rhombohedral Au3In4P7 [R3m] | MS2 (remark: doubtful: it includes the strain energy of another functional's geometry) | formation energy from the elements 0.13 eV atom⁻¹
cubic ZnAg3 [Pm-3m] | PW91 (remark: doubtful) | density of states N(E) averaged over approximately E_F ± 0.2 eV 0.278 states/eV per atom | average Fermi velocity 11.70 10⁵ m/s
Pt10Zn3Sn3 [Amm2], +1.2% biaxial strain in the (100) plane | GGA-PBEsol | density of states N(E) averaged over approximately E_F ± 0.4 eV 0.311 states/eV per atom | elastic strain energy 2.905 meV per atom | mean biaxial stress (tension positive) 2.342 GPa
cubic Ga4SbN3 [P-43m], at the lattice parameters of Ga4AsN3 | GGA-PBE | mean NN distance 2.073 Å | average distance from the Sb site to its 4 nearest neighbors 2.390 Å